Computed values

[r2SCAN+rVV10] monoclinic IrSb3Se3S5 in Cm, no. 8: N(E) within ~0.4 eV of EF = 0.392 states/eV per atom
[r2SCAN meta-GGA] monoclinic Li5HF4 in C2/m, no. 12: average distance from the Li site to its 6 nearest neighbors = 1.992 angstrom
[r2SCAN meta-GGA] Ta2Zn2C in R-3m (remark: doubtful: two programs disagree under PBEsol): cell parameter along the c axis = 27.44 angstrom
[DFT (PBEsol)] cubic La6GdSe8 in Fm-3m, no. 225: cell parameter a = 11.98 angstrom, theoretical density = 6.261 g/cm3, mean nearest-neighbour (NN) spacing = 2.962 angstrom, shortest La–neighbor distance in the first coordination shell = 2.996 angstrom, distance from lanthanum to the furthest atom in its first coordination sphere = 2.997 angstrom
[PET-MAD-S 1.6 (machine-learned potential)] tetragonal Pd3Al in I4/mmm, no. 139: lowest zone-centre optic mode frequency (negative when imaginary) = 135.9 cm-1
[MACE-MPA-0 (machine-learned potential)] V4AuAlC2 in P-6m2: elastic modulus C44 = 76.16 GPa, polycrystalline Poisson's ratio ν (Hill average) = 0.300, polycrystalline longitudinal sound velocity = 6.206 km/s, transverse sound velocity vt of the polycrystalline aggregate = 3.315 km/s, Debye temperature ΘD from the average sound velocity = 476.1 K
[r2SCAN meta-GGA] tetragonal AgIn6Sn in P4/mmm, no. 123: atomic volume = 25.0 Å³ per atom
[OFR2] orthorhombic In4GaAs3Sb2 in Imm2, no. 44, +2.25% biaxial strain in the (010) plane: N(E) within ~0.2 eV of EF = 0.559 states/eV per atom